Calculated properties

Task: estimate the r2SCAN+rVV10 on rescaled rev-vdW-DF2 geometries result for W in place of one Ti atom 4.5 Å below the Si-terminated C49-TiSi2(021) surface (axes a < c < b) (remark: the same calculation in rev-vdW-DF2 missed its lab check on pure metals; the real surface would probably be partly covered by its own adatoms).
Answer: E_f(W_Ti) with respect to solid W and Ti 1.62 eV

Task: estimate the LC-ωPBE-D3(BJ)/SMD//B3LYP-D4 result for the cleavage of the Ga–N bond by aqueous HF2⁻ in the Ga(OH)F(H2O)-NHGa(OH)2(H2O) cluster model of GaN (3 additional explicit H₂O, etchant at 1 mol L⁻¹, path starting with binding of the new group at the metal center) (remark: this method missed its lab check; includes the metal's uptake of water; the metal may hold too few waters; forms with a further bridge, which can be much lower, were left out).
Answer: reactant-complex free energy at 25 °C, referenced to the free reactants 9.0 kJ mol⁻¹, ΔG‡(TS1) vs. separated reactants (Ga–F formation, 25 °C) 19.8 kJ mol⁻¹, Gibbs free energy of the first intermediate (bond intact, new non-water ligand on the metal) relative to the separated reactants at 25 °C -14.9 kJ mol⁻¹, ΔG of TS2 vs. separated reactants (Ga–F formation, 25 °C) 9.0 kJ mol⁻¹, Gibbs energy of the 2nd intermediate with respect to the infinitely separated reactants at 25 °C (bond retained, new group other than water coordinated to the metal) -19.3 kJ mol⁻¹ and free energy of the third transition state (Ga-N bond breaking with hydrogen transfer) with respect to the isolated reactants at 25 °C 47.4 kJ mol⁻¹

Task: estimate the rev-vdW-DF2//r2SCAN+rVV10 result for the reaction Al* + 3 HCl(g) + 2 CH3CN(g) → Al vacancy holding 3 H + AlCl3(CH3CN)2(g) at a top Al atom (originally bonded to 3 O) on adsorbate-free α-Al2O3(0001) (lateral cell area of 1.37 nm²) (remark: not checked against measurements).
Answer: net reaction energy per atom removed -2.77 eV

Task: estimate the r²SCAN result for a Zn atom (bonded to 4 O; 3.73 Å from the defect) (the higher in shift of 2 such) at an O vacancy (charge 0; the missing O was bonded to 1 In, 1 Ga and 2 Zn; nearest metals Zn at 1.6 Å, Zn at 1.7 Å, In at 2.2 Å, Ga at 2.4 Å and Zn at 2.8 Å) in amorphous multicomponent oxide with In, Ga and Zn cations in a mole ratio of 1:3:6 (remark: not checked against measurements; a learned potential made the glass; with the core hole its sign may differ).
Answer: Zn 1s binding energy shift without final-state effects, relative to the Zn average in the defect-free film 0.23 eV and Zn 1s BE shift (initial state only, same atom, defective minus pristine) -0.02 eV

Task: estimate the r²SCAN result for a defect pair of N incorporated on the O sublattice and La incorporated on the Hf sublattice in polar orthorhombic HfO2 (space group Pca21) (charge +1, at a 3-fold site of O, C1 symmetry, atom: the defect's N, with 1 O, 3 Hf and 1 La as neighbours).
Answer: Einstein wavenumber ν̃_E in the stiffest direction with the remaining atoms held fixed 780 cm⁻¹, Einstein-oscillator wavenumber ν̃_E for one atom vibrating along its second-stiffest axis in an otherwise rigid lattice 607 cm⁻¹ and Einstein wavenumber along the softest principal axis (all other atoms fixed) 349 cm⁻¹

Q: What does r²SCAN give for Mn hopping between interstitial positions in ZrSiO4 (space group I41/amd) (path: the lowest for long-range travel along one line, charge 0) (remark: an unconfirmed saddle; not checked against measurements)?
A: The migration barrier is 0.09 eV and the migration volume ΔVm = ∂Em/∂P is -0.7 Å3.

Q: What does HSE06 on r2SCAN geometries give for an O atom (bonded to 2 Ga and 1 Zn; 2.74 Å from the defect) at an O vacancy with one H 3.5 Å away (charge -1; as H on metal; the missing O was bonded to 2 Ga and 1 Zn; the metals nearest to the vacant site are Ga at 1.3 Å, Ga at 1.8 Å, Zn at 2.1 Å, Ga at 3.2 Å and Ga at 3.5 Å) in amorphous GaZnO_x (Ga/Zn = 2/1) (remark: such values missed their lab check; a learned potential made the glass; metals trap two of the electrons)?
A: The C_Q (e²qQ/h) of ¹⁷O is -3.39 MHz.

Q: What does r2SCAN+rVV10 give for a surface O atom (bonded to 4 La; 0.8 Å below the adsorbate-free surface's top heavy atom) beside reacted HCOOH (split into CHO2 (on La) and H (on O)) on bare (0001)-oriented slab of hexagonal La2O3 (surface concentration Γ = 0.83 nm⁻²) (remark: other products may be lower)?
A: The shortest O–La bond is 2.31 Å and the longest O–La bond length is 2.67 Å.

Q: What does PBEsol at r2SCAN's lattice give for C incorporated on the As sublattice in cubic BAs (space group F-43m) (defect with full tetrahedral symmetry, q = -1)?
A: The average C–B bond length (4 bonds of the defect C, 64-site supercell, single k-point) is 1.720 Å.

Q: What does HSE06 on r2SCAN geometries give for an In atom (bonded to 5 O; 2.88 Å from the defect) at interstitial H (charge +1; as a hydroxyl; nearest metals Ga at 2.6 Å, Zn at 2.6 Å, In at 2.7 Å, In at 2.7 Å and In at 2.7 Å) in amorphous multicomponent oxide with In, Ga and Zn cations in a mole ratio of 2:3:1 (remark: such values missed their lab check, which had only other elements; a learned potential made the glass; the structure isn't a minimum in HSE06; includes a lasting rearrangement of the glass)?
A: The ¹¹⁵In C_Q is 195 MHz.

Task: estimate the G0W0@ωB97X-D3(BJ)//ωB97X-D3(BJ) result for gaseous P(OH) (name: hydroxophosphorus) (remark: not checked against measurements).
Answer: binding energy of the occupied level numbered 1 from the HOMO, degenerate sets counted once 8.7 eV, binding energy of the occupied level numbered 2 from the HOMO, degenerate sets counted once 9.3 eV, binding energy of the occupied level numbered 3 from the HOMO, degenerate sets counted once 12.8 eV, binding energy of the occupied level numbered 4 from the HOMO, degenerate sets counted once 13.4 eV, binding energy of the occupied level numbered 5 from the HOMO, degenerate sets counted once 14.1 eV and binding energy of the occupied level numbered 6 from the HOMO, degenerate sets counted once 14.3 eV

Task: estimate the r2SCAN on HSE06 geometries result for Ru incorporated on the Al sublattice in AlN (charge 0, spin 1/2, about C1 symmetry, nucleus: Ru with 4 N at 2.01 to 2.10 Å, part of the defect and with the most spin) (remark: transition-metal guests' couplings missed their lab check; the orbital term is left out, and may be large).
Answer: isotropic hyperfine coupling constant a_iso for ruthenium-101 61.9 MHz and b(¹⁰¹Ru) [A∥ = a + 2b] 22.5 MHz

Q: What does RPBE//rev-vdW-DF2 give for HCOOH* → HCO* + OH* on the Ir(111) surface with 1.9 (Cp) nm⁻² preadsorbed (simulation cell of 1.61 nm² in the surface plane) (remark: not checked against measurements; the layer has a lower arrangement that the search missed)?
A: The reaction energy E_rxn, non-interacting separate adsorbates is 0.13 eV.

Q: What does r2SCAN+rVV10//rev-vdW-DF2 give for the reaction AlCl* → Al* + Cl* on Al/Rh-terminated RhAl(110) precovered with 8.9 O per nm² (1.01 nm² cell) (remark: this method puts whole depositions too far uphill; the surface itself rearranges; the layer rearranges into a higher form than its reference, and a lower one may exist; may include a further rebuilding of the surface)?
A: The reaction energy E_rxn, non-interacting separate adsorbates is 0.37 eV.

Task: estimate the r²SCAN result for an O atom (bonded to 2 In and 1 Ga; 3.19 Å from the defect) at an O vacancy (charge 0; the missing O was bonded to 1 In and 2 Ga; nearest metals In at 1.8 Å, Ga at 1.8 Å, Ga at 2.7 Å, Ga at 3.0 Å and In at 3.6 Å) in amorphous InGaO_x (In/Ga = 2/1) (remark: such values missed their lab check; a learned potential made the glass; the structure isn't a minimum in HSE06; it may ionize in a larger cell; the sign means little, as η is near 1).
Answer: C_Q (e²qQ/h) of ¹⁷O 4.81 MHz and electric-field-gradient (EFG) asymmetry η 0.90

Task: estimate the LAK on r2SCAN geometries result for an O atom (bonded to 3 In and 1 Zn; 2.68 Å from the defect) (the higher in coupling of 2 such) at an O vacancy holding two H (charge 0; as two H on metals; the missing O was bonded to 4 In; nearest metals In at 1.9 Å, In at 2.1 Å, In at 2.4 Å, In at 2.6 Å and In at 3.4 Å) in amorphous InZnO_x (In/Zn = 2/1) (remark: such values missed their lab check; a learned potential made the glass).
Answer: C_Q (e²qQ/h) of ¹⁷O 4.46 MHz

Q: What does HSE06 (partly with r2SCAN force constants) + T-matrix and Boltzmann transport give for the Ta interstitial in Si (1 × 10^20 defects per cm^3, each with charge +2 and 3 unpaired electrons, no phonon scattering by free carriers) (remark: the same calculation in r2SCAN missed its lab check on dopants that give free carriers; leaves out scattering by the defect's spin or reorientation)?
A: The lattice thermal conductivity at room temperature with defect scattering from force-constant changes only (defect mass neglected) is 115 W/(m·K).

Q: What does r2SCAN+rVV10 give for one N2 molecule in GeS2 in non-crystalline form (at the transition state in the bottleneck of one simulation cell, centered 2.39 Å from the nearest atom of the unperturbed glass, shortest contact N···S 2.88 Å) (remark: a learned potential made the glass; the top is approximate, as no saddle converged)?
A: The net charge of the molecule from Bader analysis is -0.05 e, the bond length of the molecule is 1.113 Å, the Δr_max of the host atoms is 0.68 Å and the strain energy stored in the glass is 0.37 eV.

Task: estimate the B3LYP-D4/C-PCM result for the aqueous-phase hydrolysis of the Si-O linkage by water in the SiF3-OSiH3 cluster representing SiO2 (microsolvated by 2 additional waters, in pure water, associative channel) (remark: this method missed its lab check).
Answer: free energy difference at 25 °C between the two points that fix the ωB97M-V barrier (upper minus lower) 34.4 kJ mol⁻¹

Task: estimate the r2SCAN + one-dimensional multiphonon theory with HSE06 coupling result for a vacancy of O in rhombohedral LaAlO3 (space group R-3c) (net spin 0 μB at charge +2 and 1 μB at charge +1) (remark: such values missed their lab check badly, and real capture can be far faster).
Answer: direct nonradiative multiphonon hole capture cross section at room temperature, initial charge state +1 1.5e-23 cm²

Task: estimate the r²SCAN result for an O atom (bonded to 4 In; 3.74 Å from the defect) at an O vacancy with one H 2.7 Å away (charge -1; as H on metal; the missing O was bonded to 4 In; the metals nearest to the vacant site are In at 1.9 Å, In at 2.3 Å, In at 2.6 Å, In at 2.7 Å and In at 2.8 Å) in amorphous In-Ga-Zn oxide (In:Ga:Zn = 3:1:1) (remark: not checked against measurements; a learned potential made the glass; it may ionize in a larger cell; metals trap two of the electrons, and in HSE06 such forms are almost never as stable as charge +1; without the cell's charged background, about 0.2 eV higher per unit of positive charge; with the core hole its sign may differ).
Answer: O 1s binding energy shift without final-state effects, relative to the O average in the defect-free film 0.03 eV and O 1s BE shift (initial state only, same atom, defective minus pristine) -0.12 eV

Task: estimate the HISS result for a Ge dangling bond back-bonded to three Ge atoms near the HfO2/Ge(001) interface (0.6 Å into the Ge from interface 1, the upper (001) face of Ge against HfO2, total charge 0, reaction: Ge• + HCl → Ge-Cl + H) (remark: one path at one site in one model; the released atom ends up bonded, not free; an end point may not be fully relaxed; more than one step, with one saddle converged; the path dips below its start; not checked against measurements).
Answer: forward barrier height 0.64 eV

Q: What does r2SCAN molecular dynamics give for one impact of a neutral 75 eV Ar atom on bare Ru(0001) surface (normal incidence, impact line 0.77 Å from a top Ru atom and 1.30 Å from another Ru atom 2.0 Å below the top, slab at 0 K) (remark: one trajectory, not a mean)?
A: The maximum depth d_max of Ar below the topmost host atom (negative above it) is -0.41 Å, the r_min(projectile–Ru) over the trajectory is 1.31 Å and the maximum Ru recoil energy in the slab is 26.07 eV.

Task: estimate the r2SCAN+rVV10 result for a dangling bond on an O atom bonded to two Al, near the interface between amorphous Al2O3 and 1L MoS2 (1.7 Å into the amorphous Al2O3 from interface 1, total charge 0, reaction: O-H + H′2 → O-H′ + HH′) (remark: one path at one site in one model; an end point may not be fully relaxed; the path dips below its start; not checked against measurements).
Answer: initial-state energy relative to the isolated neutral passivated site and gas-phase H2 0.16 eV

Q: What does transition-state theory on PBEsol with r2SCAN+rVV10's prefactor give for a single Ni atom adsorbed on Cu(110) (remark: the same calculation in r2SCAN+rVV10 missed its lab check on barriers)?
A: The hopping rate per path in the easiest direction at 25 °C is 1.3e+06 s⁻¹, the hopping rate per path in the easiest direction at 100 °C is 2.4e+07 s⁻¹, the hopping rate per path in the easiest direction at 250 °C is 6.7e+08 s⁻¹ and the hopping rate per path in the easiest direction at 400 °C is 4.3e+09 s⁻¹.

Task: estimate the r²SCAN result for an O atom (bonded to 2 In and 2 Zn; 3.01 Å from the defect) at an O vacancy (charge +2; the missing O was bonded to 2 In and 2 Zn; nearest metals Zn at 2.2 Å, In at 2.5 Å, In at 2.6 Å, Zn at 2.7 Å and Zn at 3.1 Å) in amorphous InZnO_x (In/Zn = 1/2) (remark: such values missed their lab check; a learned potential made the glass; the sign means little, as η is near 1).
Answer: C_Q (e²qQ/h) of ¹⁷O -3.67 MHz and electric-field-gradient (EFG) asymmetry η 0.90

Task: estimate the HSEsol result for Ga on Ge's site next to Ga on Ge's site in rutile GeO2 (space group P42/mnm) (in its lowest form at each charge) (remark: the pair may not be bound; not checked against measurements).
Answer: lowest eigenvalue of the elastic dipole tensor in charge state -2, with the Fermi level at the VBM (positive for lattice expansion) 10.5 eV, median eigenvalue of Pij for q = -2 and EF = Ev (positive = lattice expansion) 11.1 eV and largest eigenvalue of the defect force-dipole tensor at charge -2, with the Fermi level at the valence band edge (positive when the defect expands the lattice) 12.9 eV

Task: estimate the PBE0-D3(BJ)/SMD//B3LYP-D4 with no outer waters result for the aqueous conversion of [Fe(C2H4NO2)(OH)(H2O)3] (octahedral, quintet, ligand bound by 1 amine N and 1 carboxyl O) to [Fe(C2H4NO2)(OH)(H2O)2] (trigonal bipyramidal, quintet, ligand bound by 1 amine N and 1 carboxyl O) (balanced by liquid water; ligand, in any protonation state: glycinate) (remark: not checked against measurements).
Answer: ΔG° at 25 °C -7.3 kJ mol⁻¹

Task: estimate the BEEF-vdW on rev-vdW-DF2 geometries result for an ordered monolayer of the thiol C12H26S (R-SH → RS* + H*, R = dodecyl, H* on a surface anion) on bare (110)-oriented RuO2 surface (areal density 3.4 nm⁻², 2-molecule supercell) (remark: not checked against measurements; r2SCAN+rVV10's magnetism here may be an artefact).
Answer: WF of the uncoated surface 5.79 eV

Task: estimate the RPBE result for BaF2 (space group Fm-3m) (fluorite-type structure, in tension along [100], other stresses relaxed) (remark: past the first instability in r2SCAN).
Answer: true tensile stress at 32.5% strain 19.4 GPa, true tensile stress at 35% strain 20.1 GPa, true tensile stress at 37.5% strain 20.8 GPa, true tensile stress at 40% strain 21.3 GPa, true tensile stress at 42.5% strain 21.7 GPa and true tensile stress at 45% strain 21.9 GPa

Q: What does r²SCAN give for Ti on Si's site with added H near the interface of Si4O5N2 on Si(001) (3.1 Å into the Si from interface 1) (remark: one site in one model; the passivant doesn't stay bonded at the defect; includes a wider rearrangement of the stack; not checked against measurements)?
A: The Fermi energy relative to the Si VBM at which charge states +1 and 0 are equally stable is 0.05 eV.

Task: estimate the HSE result for Cl on O's site next to Zn on Cu's site in Cu2O (space group Pn-3m) (in its lowest form at each charge) (remark: not checked against measurements).
Answer: relaxation volume for q = +1, EF at the VBM 21.5 Å3 and relaxation volume at charge +1, Fermi level at the bottom of the conduction band 25.3 Å3